Simulation summary

the gas-phase dissociative ionization e⁻ + PCl2(OEt) → PCl(OEt)⁺ + Cl + 2 e⁻ was studied in B2GP-PLYP-D3(BJ)//ωB97X-D3(BJ) (remark: not checked against measurements), where its thermochemical threshold Eth(0 K) equals 10.80 eV.